[r2SCAN] MgCu2 (Fd-3m): second-order elastic constant C33 = 145 GPa, second-order elastic constant C44 = 48.2 GPa, second-order elastic constant C66 = 48.2 GPa; vs experimental value: C44 42.3 GPa